At the r2SCAN+rVV10 level, the CaPTe3 (0001) surface [R-3] shows an E_vac − E_VBM of 6.05 eV.

At the r2SCAN+rVV10 level, the AcAt3 (10-10) surface [P6_3/m] shows an E_vac − E_VBM of 6.15 eV.